Computed values

Calculations on MgZn4SSe4 in I-4m2 (+2% strain along [001], no Poisson relaxation) with HSE06 yield a calculated band gap Eg of 2.57 eV.